1. ordered PtGe0.5Si0.5(100) in Pmma, 7.5 Å film: DFT (PBE) average DOS within approximately ±0.2 eV of the Fermi level 0.303 states/eV per atom
2. CoFe(010) in Cmmm, 8.0 Å film: DFT (PBE) average DOS within approximately ±0.2 eV of the Fermi level 1.054 states/eV per atom, spin polarization around the Fermi energy -69.89 %, maximum local spin moment 2.750 Bohr magnetons